First-principles data

amorphous 3:2:1 indium-gallium-zinc oxide, O atom (bonded to 2 Ga and 1 Zn at 1.81 to 1.96 Å), pristine, quenched model 7 by HSE06 on r²SCAN geometries (remark: such values missed their lab check; a learned potential made the glass) -> ¹⁷O quadrupolar coupling constant C_Q 5.71 MHz
amorphous 2:3:1 indium-gallium-zinc oxide, O atom (bonded to 1 In, 1 Ga and 1 Zn; 2.67 Å from the defect) at an O vacancy holding one H (charge +1; as H on metal; the missing O was bonded to 1 In, 2 Ga and 1 Zn; nearest metals Ga at 1.8 Å, Zn at 2.2 Å, In at 2.4 Å, Ga at 3.1 Å and Zn at 3.5 Å) by r2SCAN meta-GGA (remark: such values missed their lab check; a learned potential made the glass; includes a lasting rearrangement of the glass) -> ¹⁷O quadrupolar coupling constant C_Q 5.34 MHz, ηQ 0.62
amorphous 1:2:1 indium-gallium-zinc oxide, O atom (bonded to 2 Ga and 1 Zn; to 3 Ga and 1 Zn without the defect; 3.19 Å from the defect) at an O vacancy holding two H (charge +2; as one H on metal and a hydroxyl; the missing O was bonded to 2 Ga and 1 Zn; nearest metals Ga at 1.6 Å, Zn at 2.7 Å, Ga at 2.8 Å, Ga at 2.8 Å and Ga at 3.1 Å) by HSE06 on r²SCAN geometries (remark: such values missed their lab check; a learned potential made the glass) -> ¹⁷O quadrupolar coupling constant C_Q 6.11 MHz
amorphous Ga-Zn oxide (Ga:Zn = 1:2), O atom (bonded to 1 Ga and 3 Zn; 3.32 Å from the defect) at an O vacancy (charge +2; the missing O was bonded to 4 Zn; nearest metals Zn at 2.4 Å, Zn at 2.5 Å, Zn at 2.7 Å, Zn at 2.8 Å and Zn at 3.2 Å) by HSE06 on r²SCAN geometries (remark: such values missed their lab check; a learned potential made the glass) -> ¹⁷O quadrupolar coupling constant C_Q 2.25 MHz
amorphous In-Zn oxide (In:Zn = 1:3), O atom (bonded to 1 In and 3 Zn at 1.96 to 2.47 Å), defect-free, quenched sample 5 by r2SCAN meta-GGA (remark: such values missed their lab check; a learned potential made the glass) -> ¹⁷O quadrupolar coupling constant C_Q -2.30 MHz, ηQ 0.77
InGaZnO₄ (amorphous), O atom (bonded to 2 In and 1 Zn; 3.57 Å from the defect) at interstitial H (charge +1; as a hydroxyl; nearest metals In at 2.5 Å, Zn at 2.5 Å, Zn at 2.5 Å, Ga at 2.8 Å and Zn at 3.1 Å) by HSE06 on r²SCAN geometries (remark: such values missed their lab check; a learned potential made the glass) -> ¹⁷O quadrupolar coupling constant C_Q 4.89 MHz
a-In-Zn-O (cation ratio In:Zn = 2:1), O atom (bonded to 4 In at 2.14 to 2.17 Å), pristine, quenched model 5 by HSE06 on r²SCAN geometries (remark: such values missed their lab check; a learned potential made the glass; the sign means little, as η is near 1) -> ¹⁷O quadrupolar coupling constant C_Q -1.94 MHz
amorphous 1:3:6 indium-gallium-zinc oxide, O atom (bonded to 1 Ga and 3 Zn at 1.85 to 2.08 Å), pristine, quenched model 5 by r2SCAN meta-GGA (remark: such values missed their lab check; a learned potential made the glass) -> ¹⁷O quadrupolar coupling constant C_Q -3.45 MHz, ηQ 0.35